When CHCHCH2O adsorbed on Co(0001) is calculated with optB88-vdW//rev-vdW-DF2 (remark: the same calculation in rev-vdW-DF2 missed its lab check), the formation energy relative to CH₄(g), H₂O(g) and H₂(g) is 2.97 eV.
We ran HSE on Ge on W's site in 2H-WSe2 [P63/mmc] (remark: a lower state may be missing) and found that its most positive stable charge is 1 e.